PBEsol gives YInAl2N4 (I-4) (+3% (001) biaxial strain) a strain energy of 6.856 meV per atom and an average in-plane stress (tensile positive) of 2.486 GPa. r2SCAN gives ordered Ge2Te0.5Se0.5S2 (P1) an εs of 7.4.